Relaxed structures from a DFT study of Si on Al's site at the As core of the 30° Shockley partial in AlAs (F-43m)

They can include metastable forms and reference structures, such as a clean host or a free molecule. Learned potentials proposed many of the starting structures, and made any amorphous part.

The defect in the dipole's cell (Al287As288Si, charge -2, net moment 1 μB), relaxed in r2SCAN:
576
Lattice="21.4726 -19.6914 0.9582 20.3661 19.6914 -0.876 0 0 16.0645" pbc="T T T"
As 12.517 9.411 -0.384
Al 14.852 10.224 -0.259
Al 28.782 10.258 -0.307
As 17.217 6.136 -0.213
As 24.194 6.139 -0.178
Al 19.541 6.951 -0.178
Al 26.505 6.959 -0.231
As 19.524 9.412 -0.188
As 26.477 9.418 -0.23
Al 21.846 10.233 -0.18
As 14.882 12.689 -0.23
Al 17.216 13.507 -0.152
Al 24.179 13.521 -0.167
Al 24.261 3.681 -0.125
As 21.859 12.693 -0.143
As 17.279 15.967 -0.06
As 24.237 15.978 -0.101
Al 15.125 0.403 0.024
Al 19.613 16.804 -0.034
As 12.835 -0.426 0.077
Al 12.967 -2.866 0.24
Al 26.909 -2.864 0.217
As 10.655 -3.701 0.439
As 31.695 -3.6 0.367
Al 10.709 -6.173 0.459
Al 31.675 -6.086 0.469
As 8.406 -6.989 0.611
Al 6.191 -2.863 0.755
Al 34.05 -2.822 0.827
As 6.298 -0.417 0.916
Al 4.017 0.423 0.96
As 41.247 -0.425 1.082
Al 38.96 0.412 1.139
As 34.209 -0.378 1.229
As 4.251 2.881 1.209
Al 6.619 3.663 1.281
As 6.662 6.137 1.367
Al 34.546 3.749 1.48
As 34.589 6.197 1.517
Al 9.008 6.924 1.54
As 32.237 3.021 1.635
Al 11.35 10.259 1.602
As 11.416 2.803 1.651
As 13.704 6.124 1.701
Al 29.959 7.017 1.658
As 29.943 9.461 1.68
Al 13.739 3.652 1.776
Al 27.725 3.687 1.825
As 20.713 6.135 1.837
As 27.667 6.148 1.77
Al 16.033 6.945 1.782
Al 23.029 6.953 1.83
As 16.027 9.41 1.761
As 23.002 9.41 1.824
Al 18.355 10.228 1.818
Al 25.317 10.231 1.789
As 25.314 12.684 1.828
As 30.081 -0.431 1.915
As 18.462 2.861 1.878
As 25.423 2.861 1.889
Al 20.776 3.677 1.894
As 18.376 12.69 1.856
Al 20.703 13.515 1.875
Al 23.093 16.816 1.938
As 16.319 -0.418 2.035
As 23.261 -0.421 2.03
Al 18.61 0.405 2.015
Al 25.564 0.403 1.998
As 20.763 15.974 1.958
Al 11.612 0.36 2.068
As 18.754 -16.816 2.212
Al 21.073 -15.987 2.177
As 21.144 -13.525 2.25
Al 21.142 -6.148 2.245
As 21.082 -3.691 2.172
Al 16.414 -2.872 2.177
Al 23.398 -2.876 2.176
Al 16.531 -12.689 2.309
Al 23.471 -12.706 2.259
As 16.536 -10.235 2.331
As 23.494 -10.244 2.282
Al 18.849 -9.42 2.284
Al 25.825 -9.435 2.325
As 18.827 -6.964 2.262
As 25.816 -6.972 2.292
Al 14.182 -6.155 2.326
As 14.112 -3.706 2.254
As 28.1 -3.691 2.266
Al 30.423 -2.833 2.303
Al 32.211 0.669 2.301
Al 11.894 -9.429 2.44
Al 28.144 -6.151 2.361
As 30.5 -10.282 2.459
As 11.876 -6.979 2.45
As 32.844 -6.949 2.508
Al 7.258 -6.18 2.646
Al 9.549 -2.856 2.566
Al 35.188 -6.162 2.726
As 7.273 -3.744 2.727
As 35.244 -3.7 2.816
Al 37.599 -2.889 2.914
Al 7.484 0.407 2.943
As 2.85 -0.411 2.958
Al 0.559 0.417 3.023
As 9.643 -0.531 3.051
As 37.808 -0.433 3.125
Al 35.511 0.37 3.222
As 7.78 2.854 3.303
As 35.663 2.853 3.447
Al 33.432 7.013 3.537
Al 10.168 3.577 3.596
As 10.177 6.074 3.578
As 12.517 9.413 3.633
Al 31.144 3.829 3.675
As 31.105 6.262 3.663
Al 12.506 6.93 3.684
Al 28.782 10.25 3.709
As 14.961 2.849 3.813
As 28.89 2.861 3.822
As 17.219 6.136 3.804
As 24.194 6.136 3.836
Al 19.541 6.95 3.839
Al 26.504 6.961 3.783
As 19.522 9.41 3.828
As 26.475 9.414 3.785
Al 14.851 10.23 3.758
Al 21.843 10.231 3.836
As 14.876 12.698 3.788
As 21.949 2.857 3.911
Al 17.275 3.676 3.868
Al 24.255 3.678 3.889
As 21.853 12.689 3.875
Al 17.211 13.511 3.866
Al 24.17 13.519 3.851
As 24.212 15.975 3.931
As 19.789 -0.417 4.034
As 26.693 -0.422 4.039
Al 15.173 0.393 4.047
Al 22.087 0.4 4.022
Al 28.995 0.382 3.959
As 17.271 15.971 3.962
Al 19.608 16.806 3.982
As 12.909 -0.439 4.065
As 22.223 -16.811 4.174
Al 17.599 -15.995 4.235
Al 24.563 -15.989 4.184
As 17.592 -3.692 4.19
As 24.578 -3.698 4.206
Al 19.9 -2.872 4.164
Al 26.899 -2.87 4.241
As 17.671 -13.53 4.302
As 24.632 -13.524 4.264
Al 19.987 -12.707 4.265
Al 26.974 -12.723 4.33
As 27.001 -10.25 4.344
As 20.005 -10.245 4.289
Al 15.373 -9.419 4.346
Al 22.326 -9.427 4.286
As 15.348 -6.968 4.328
As 22.31 -6.968 4.261
Al 24.635 -6.156 4.286
Al 17.656 -6.146 4.266
Al 12.972 -2.884 4.281
As 13.063 -10.234 4.431
Al 29.337 -9.433 4.445
As 29.349 -6.951 4.393
As 31.708 -3.592 4.379
Al 10.736 -6.211 4.502
Al 31.679 -6.083 4.483
As 10.715 -3.792 4.503
As 8.413 -7.001 4.626
Al 6.161 -2.863 4.763
Al 34.086 -2.854 4.829
As 6.266 -0.405 4.922
Al 32.278 0.668 4.89
Al 4 0.424 4.992
As 41.222 -0.42 5.097
Al 38.925 0.41 5.168
As 4.243 2.883 5.233
As 34.412 -0.445 5.264
Al 6.609 3.674 5.308
As 6.659 6.144 5.393
Al 34.566 3.757 5.475
As 34.593 6.205 5.525
Al 9.008 6.923 5.557
Al 11.349 10.26 5.618
As 11.407 2.784 5.655
As 32.279 3 5.654
As 13.7 6.115 5.715
Al 29.952 7.02 5.691
As 29.942 9.459 5.704
Al 13.733 3.64 5.784
Al 27.715 3.687 5.815
As 27.661 6.147 5.783
Al 16.029 6.94 5.797
Al 23.03 6.95 5.845
As 16.024 9.405 5.775
As 23 9.407 5.84
Al 18.352 10.223 5.833
Al 25.314 10.226 5.804
As 25.309 12.677 5.843
As 18.469 2.862 5.894
As 25.414 2.859 5.901
Al 20.78 3.677 5.911
As 20.715 6.135 5.853
As 18.372 12.684 5.87
Al 20.697 13.511 5.891
As 30.274 -0.365 5.959
Al 11.621 0.33 6.015
Al 18.637 0.407 6.036
Al 25.531 0.401 6.026
As 20.749 15.969 5.976
Al 23.071 16.812 5.958
As 16.357 -0.421 6.059
As 23.237 -0.425 6.052
As 18.744 -16.817 6.228
Al 21.067 -15.988 6.192
As 21.073 -3.692 6.188
Al 16.436 -2.875 6.201
Al 23.389 -2.879 6.193
As 21.143 -13.525 6.265
Al 16.534 -12.684 6.322
Al 23.471 -12.705 6.274
As 16.534 -10.23 6.347
As 23.496 -10.241 6.297
Al 18.847 -9.417 6.3
Al 25.828 -9.431 6.342
As 18.822 -6.962 6.278
As 25.824 -6.965 6.308
Al 14.19 -6.162 6.347
Al 21.137 -6.148 6.261
As 14.146 -3.714 6.281
As 28.125 -3.67 6.279
Al 30.453 -2.796 6.315
Al 28.155 -6.137 6.377
As 30.5 -10.283 6.477
Al 11.905 -9.462 6.466
As 11.902 -7.032 6.479
As 32.842 -6.948 6.526
Al 9.58 -2.975 6.563
Al 7.251 -6.187 6.651
As 7.262 -3.751 6.734
Al 35.185 -6.161 6.751
As 35.232 -3.698 6.856
Al 37.586 -2.88 6.939
As 9.601 -0.601 6.932
As 2.824 -0.415 6.974
Al 0.547 0.42 7.033
Al 7.425 0.386 6.974
As 37.761 -0.42 7.172
Al 35.463 0.435 7.303
As 7.785 2.832 7.319
As 35.66 2.895 7.473
Al 10.176 3.562 7.61
As 10.178 6.062 7.594
Al 33.433 6.993 7.559
As 12.516 9.41 7.648
Al 31.121 3.759 7.667
As 31.115 6.208 7.67
Al 12.505 6.927 7.697
Al 28.777 10.253 7.724
As 14.961 2.848 7.824
As 28.854 2.883 7.829
As 17.219 6.136 7.818
Al 26.503 6.953 7.801
As 19.52 9.41 7.844
As 26.474 9.408 7.801
Al 14.851 10.223 7.774
As 14.88 12.689 7.802
Al 29.026 0.433 7.911
As 21.953 2.857 7.931
Al 17.275 3.675 7.881
Al 24.26 3.678 7.908
As 24.192 6.135 7.854
Al 19.541 6.95 7.854
Al 21.841 10.23 7.852
As 21.849 12.688 7.891
Al 17.213 13.506 7.881
Al 24.166 13.517 7.862
As 24.205 15.973 7.945
As 26.726 -0.414 8.028
Al 15.175 0.392 8.043
As 17.276 15.966 7.974
Al 19.61 16.803 8.002
As 12.914 -0.441 8.051
As 19.79 -0.418 8.065
Al 22.086 0.401 8.051
As 22.217 -16.809 8.19
Al 24.556 -15.985 8.202
As 17.597 -3.695 8.221
As 24.583 -3.693 8.219
Al 19.903 -2.873 8.188
Al 26.907 -2.864 8.249
Al 17.606 -15.987 8.256
As 17.671 -13.523 8.319
As 24.629 -13.521 8.282
Al 19.988 -12.703 8.281
As 20.006 -10.241 8.304
Al 22.328 -9.425 8.301
As 22.312 -6.965 8.276
Al 24.637 -6.153 8.301
Al 17.657 -6.148 8.289
Al 12.979 -2.889 8.287
Al 26.971 -12.723 8.354
As 26.999 -10.251 8.364
Al 15.371 -9.425 8.367
As 15.35 -6.973 8.353
As 29.346 -6.954 8.41
As 31.696 -3.599 8.399
As 13.064 -10.253 8.464
Al 29.336 -9.435 8.462
Al 10.746 -6.25 8.506
Al 31.675 -6.086 8.501
As 10.741 -3.843 8.531
As 8.411 -7.001 8.636
Al 6.151 -2.86 8.764
Al 34.051 -2.822 8.858
As 6.219 -0.404 8.966
Al 3.961 0.425 9.008
As 41.238 -0.425 9.111
Al 38.954 0.411 9.169
As 4.238 2.882 9.248
As 34.212 -0.377 9.26
Al 6.614 3.651 9.326
As 6.66 6.128 9.411
Al 34.546 3.748 9.513
As 34.589 6.197 9.553
Al 9.008 6.915 9.572
Al 11.349 10.257 9.634
As 11.431 2.796 9.679
As 32.237 3.021 9.667
As 13.706 6.126 9.729
Al 29.958 7.01 9.69
As 29.945 9.452 9.709
Al 13.747 3.655 9.797
As 27.666 6.144 9.803
Al 16.034 6.945 9.813
As 16.026 9.41 9.794
Al 25.315 10.226 9.816
As 30.082 -0.431 9.948
As 18.463 2.861 9.91
As 25.422 2.859 9.922
Al 20.776 3.676 9.926
Al 27.725 3.684 9.859
As 20.712 6.134 9.869
Al 23.028 6.951 9.862
As 23 9.408 9.855
Al 18.354 10.227 9.85
As 18.373 12.688 9.89
As 25.31 12.679 9.854
Al 20.698 13.513 9.909
As 9.518 -0.596 10.004
Al 11.711 0.35 10.035
Al 25.563 0.402 10.033
As 20.754 15.971 10
Al 23.08 16.812 9.979
As 16.333 -0.421 10.077
As 23.26 -0.422 10.068
Al 18.62 0.406 10.055
As 18.75 -16.816 10.244
Al 21.068 -15.985 10.209
As 21.083 -3.691 10.206
Al 16.427 -2.874 10.225
Al 23.398 -2.876 10.209
As 21.142 -13.524 10.281
Al 16.53 -12.689 10.342
Al 23.469 -12.704 10.291
As 23.493 -10.242 10.313
Al 18.849 -9.42 10.317
As 18.827 -6.964 10.297
As 25.815 -6.972 10.325
Al 21.142 -6.148 10.278
As 14.128 -3.71 10.308
As 28.1 -3.691 10.298
Al 30.423 -2.833 10.335
Al 32.213 0.668 10.334
As 16.535 -10.235 10.366
Al 25.824 -9.435 10.36
Al 14.188 -6.16 10.368
Al 28.144 -6.151 10.394
As 30.5 -10.288 10.492
Al 11.903 -9.456 10.492
As 11.896 -7.017 10.512
As 32.843 -6.951 10.541
Al 9.557 -2.933 10.508
Al 7.252 -6.185 10.657
As 7.261 -3.748 10.736
Al 35.187 -6.163 10.759
As 35.242 -3.701 10.849
Al 37.598 -2.889 10.948
As 2.807 -0.416 11
Al 7.529 0.356 10.981
Al 0.53 0.42 11.062
As 37.809 -0.434 11.16
Al 35.512 0.369 11.255
As 7.809 2.813 11.338
As 35.662 2.851 11.481
Al 10.184 3.566 11.627
As 10.182 6.064 11.611
Al 33.434 7.007 11.579
Al 31.145 3.828 11.708
As 31.105 6.261 11.697
Al 12.508 6.928 11.714
As 12.517 9.411 11.665
Al 28.784 10.239 11.735
As 14.956 2.852 11.843
As 17.219 6.135 11.835
Al 26.504 6.96 11.815
As 26.475 9.415 11.815
Al 14.85 10.228 11.791
As 14.875 12.697 11.821
As 21.948 2.858 11.945
As 28.89 2.861 11.855
Al 17.274 3.675 11.9
Al 24.255 3.678 11.922
As 24.194 6.136 11.869
Al 19.541 6.95 11.871
As 19.524 9.411 11.86
Al 21.845 10.232 11.868
As 21.858 12.692 11.907
Al 17.21 13.51 11.9
Al 24.176 13.521 11.875
Al 28.996 0.382 11.993
As 17.268 15.97 11.998
As 24.234 15.977 11.967
Al 19.604 16.806 12.02
As 12.874 -0.435 12.096
As 19.784 -0.416 12.079
As 26.695 -0.422 12.073
Al 15.151 0.398 12.06
Al 22.085 0.401 12.061
As 22.216 -16.809 12.208
Al 24.556 -15.984 12.218
As 17.603 -3.692 12.235
As 24.579 -3.697 12.239
Al 19.907 -2.871 12.202
Al 17.598 -15.996 12.268
As 17.671 -13.531 12.335
As 24.629 -13.52 12.299
Al 19.987 -12.707 12.298
As 20.006 -10.245 12.322
Al 22.327 -9.428 12.319
As 22.312 -6.968 12.294
Al 24.636 -6.155 12.319
Al 17.662 -6.146 12.305
Al 12.976 -2.873 12.319
Al 26.901 -2.87 12.273
Al 26.974 -12.728 12.369
As 27.001 -10.254 12.379
Al 15.376 -9.421 12.384
As 15.354 -6.969 12.37
As 29.348 -6.953 12.425
As 31.707 -3.593 12.411
As 13.068 -10.24 12.485
Al 29.337 -9.435 12.477
Al 10.726 -6.225 12.53
Al 31.678 -6.084 12.515
As 8.41 -7.008 12.64
As 10.678 -3.773 12.559
Al 6.178 -2.841 12.76
Al 34.085 -2.855 12.862
Al 32.279 0.668 12.923
As 6.249 -0.393 12.96
Al 3.98 0.43 13.005
As 41.216 -0.421 13.143
Al 38.92 0.409 13.207
As 34.413 -0.446 13.297
As 4.247 2.884 13.26
Al 6.627 3.643 13.337
As 6.664 6.121 13.425
Al 34.568 3.753 13.511
As 34.597 6.2 13.563
Al 9.008 6.919 13.587
Al 11.349 10.258 13.649
As 11.407 2.767 13.705
As 32.279 2.999 13.687
As 13.698 6.113 13.747
Al 29.954 7.023 13.724
As 29.942 9.465 13.737
Al 13.732 3.639 13.819
Al 27.716 3.69 13.847
As 27.663 6.151 13.816
Al 16.029 6.938 13.829
As 16.025 9.404 13.808
Al 25.325 10.239 13.835
As 18.464 2.863 13.927
As 25.416 2.861 13.934
Al 20.778 3.678 13.944
As 20.716 6.138 13.886
Al 23.033 6.956 13.877
As 23.009 9.416 13.872
Al 18.353 10.224 13.865
As 18.377 12.685 13.903
As 25.327 12.7 13.871
Al 20.702 13.513 13.923
As 9.478 -0.677 14.018
As 30.276 -0.365 13.992
As 20.76 15.972 14.008
Al 23.084 16.817 13.986
As 16.311 -0.414 14.096
As 23.239 -0.424 14.086
Al 11.669 0.317 14.092
Al 18.608 0.407 14.071
Al 25.533 0.403 14.059
Al 21.064 -15.988 14.226
As 21.079 -3.693 14.223
Al 16.436 -2.867 14.234
Al 23.394 -2.878 14.227
As 18.742 -16.818 14.262
As 21.141 -13.525 14.298
Al 23.469 -12.704 14.308
As 23.496 -10.241 14.33
Al 18.851 -9.42 14.334
As 18.828 -6.964 14.313
As 25.824 -6.964 14.34
Al 21.142 -6.149 14.295
As 14.14 -3.704 14.316
As 28.126 -3.67 14.311
Al 30.453 -2.797 14.348
Al 16.536 -12.687 14.356
As 16.538 -10.233 14.381
Al 25.828 -9.429 14.373
Al 14.19 -6.157 14.382
Al 28.155 -6.137 14.408
As 30.5 -10.287 14.507
Al 11.9 -9.443 14.506
As 11.889 -6.997 14.523
Si 9.568 -2.914 14.523
As 32.841 -6.95 14.558
Al 7.284 -6.197 14.672
As 7.33 -3.727 14.737
Al 35.184 -6.162 14.784
As 35.23 -3.699 14.89
Al 37.583 -2.881 14.973
As 2.842 -0.412 15.009
Al 7.514 0.344 15
Al 0.558 0.42 15.071
As 37.759 -0.421 15.211
Al 35.462 0.433 15.338
As 7.814 2.802 15.353
As 35.662 2.892 15.508
As 10.18 6.071 15.626
Al 33.433 6.997 15.589
Al 10.184 3.578 15.651
Al 31.122 3.761 15.699
As 31.115 6.211 15.703
Al 12.508 6.929 15.732
Al 29.028 0.434 15.943
As 14.952 2.855 15.862
As 28.855 2.884 15.861
Al 17.273 3.675 15.916
As 21.952 2.859 15.963
As 19.782 -0.417 16.09
As 26.728 -0.413 16.059
Al 22.08 0.402 16.08
As 22.222 -16.809 16.22
Al 24.56 -15.986 16.229
As 17.597 -3.693 16.249
Al 19.903 -2.872 16.218
Al 17.606 -15.988 16.29
As 24.63 -13.522 16.314
Al 19.989 -12.704 16.315
As 20.009 -10.243 16.338
Al 22.329 -9.425 16.335
As 22.315 -6.965 16.309
Al 24.639 -6.152 16.333
Al 17.659 -6.148 16.318
As 24.586 -3.692 16.252
As 17.673 -13.525 16.352
Al 26.972 -12.722 16.377
As 27 -10.251 16.391
Al 15.373 -9.424 16.397
As 15.351 -6.972 16.382
As 29.346 -6.954 16.441
As 13.063 -10.246 16.493
Al 29.336 -9.434 16.492
